- BaLaP₂O₈ (space group P3̄m1, No. 164): GAM average DOS within approximately ±0.4 eV of the Fermi level 0.860 states/eV per atom
- CaY3Al8 (space group R3m): WC average DOS within approximately ±0.4 eV of the Fermi level 0.546 states/eV per atom